Calculated properties

According to transition-state theory on ωB97M-V//r2SCAN+rVV10, (ethylcyclopentadienyl)(pyrrolyl)ruthenium adsorbed on amorphous SiO2 surface bearing 4.1 OH groups per nm² (slab cell with a surface area of 1.45 nm²) (remark: not checked against measurements; one patch of a glass that a learned potential made; the slab has a lower form) has a molecular desorption activation energy from the local Arrhenius slope at 250 °C of 1.40 eV, a decadic logarithm of the molecular desorption rate constant in s⁻¹ at 150 °C of 2.0, a decadic logarithm of the molecular desorption rate constant in s⁻¹ at 250 °C of 5.3, a decadic logarithm of the molecular desorption rate constant in s⁻¹ at 350 °C of 7.4 and a decadic logarithm of the molecular desorption rate constant in s⁻¹ at 450 °C of 8.9.